Computed values

## monoclinic Sc1 Se7 Y4 (#8), neutral Y vacancy (V_Y) (site 2 of 4), 36-site supercell
r2SCAN results
mean radial displacement of the defect's first coordination shell (positive outward): 0.034 Å
largest atomic shift in the host crystal: 0.216 Å